Computed values

With DD-r2SCANH with spin-orbit coupling, we obtain for strontium thiocyanate (C2/m, no. 12) a theoretical energy band gap of 5.8 eV.